DFT results

Ba$_{3}$Sb$_{2}$P$_{4}$ [P2$_{1}$] | r2SCAN | density 4.64 g/cm³ | energy above competing phases 54 meV/atom | cohesive energy 3.67 eV/atom
IrSF [C2/m] | r²SCAN+rVV10 | volume 15.5 Å³/atom
fluorite-type strontium chloride | diffusion Monte Carlo on cohesion (with LDA's fixed nodes, against r²SCAN) | correction by diffusion Monte Carlo to the cohesive energy 0.04 eV per atom
V7WO16 [Cm], transition: Curie | HSE06 fit to orders | Curie-Weiss temperature by the fit to orders in HSE06 87 K